{"compound": "rhombohedral Ca₆O₁₅Rh₅", "space_group": "R32, no. 155", "method": "DFT (r2SCAN)", "ΔE_f [eV/atom]": -1.97}
{"compound": "monoclinic BaBr₆Cs₂Pb", "space_group": "P2₁/c, no. 14", "method": "r²SCAN+rVV10", "ΔE_f [eV/atom]": -1.88}
{"compound": "orthorhombic Mg₂N₃Pu", "space_group": "Pnma, no. 62", "method": "DFT (r2SCAN)", "ΔE_f [eV/atom]": -1.15}
{"compound": "hexagonal AlCu₆Li", "space_group": "P-6m2, no. 187", "method": "DFT (r2SCAN)", "ΔE_f [eV/atom]": -0.12}
{"compound": "tetragonal La₄Pd₄Sr", "space_group": "I4/m, no. 87", "method": "DFT (r2SCAN)", "ΔE_f [eV/atom]": -0.67}
{"compound": "orthorhombic AlNi₅Sc₁₂", "space_group": "Immm, no. 71", "method": "DFT (r2SCAN)", "ΔE_f [eV/atom]": -0.35}
{"compound": "tetragonal Ba₂NpS₆Sb", "space_group": "P4/mmm, no. 123", "method": "r²SCAN+rVV10", "ΔE_f [eV/atom]": -1.58}
{"compound": "tetragonal Ga₂HfZr", "space_group": "I-4m2, no. 119", "method": "DFT (r2SCAN)", "ΔE_f [eV/atom]": -0.66}
{"compound": "tetragonal CaK₈Te₆", "space_group": "I-42m, no. 121", "method": "r²SCAN+rVV10", "ΔE_f [eV/atom]": -1.25}
{"compound": "orthorhombic CsI₁₄MnZr₆", "space_group": "Cmce, no. 64", "method": "r²SCAN+rVV10", "ΔE_f [eV/atom]": -1.14}
{"compound": "tetragonal Ag₄Zr₃", "space_group": "I4/mmm, no. 139", "method": "DFT (r2SCAN)", "ΔE_f [eV/atom]": -0.10}
{"compound": "monoclinic As₂La₄SbSe", "space_group": "P2/m, no. 10", "method": "r²SCAN+rVV10", "ΔE_f [eV/atom]": -1.89}
{"compound": "tetragonal Rh₂Si₂Y", "space_group": "P4/nmm, no. 129", "method": "DFT (r2SCAN)", "ΔE_f [eV/atom]": -1.13}
{"compound": "triclinic C₂₄H₂₈N₂O₆", "space_group": "P-1, no. 2", "method": "r²SCAN+rVV10", "ΔE_f [eV/atom]": -0.27}
{"compound": "cubic RhSbV", "space_group": "F-43m, no. 216", "method": "DFT (r2SCAN)", "ΔE_f [eV/atom]": -0.44}
{"compound": "rhombohedral Ag₇CrF₁₂", "space_group": "R-3, no. 148", "method": "r²SCAN+U", "ΔE_f [eV/atom]": -1.55}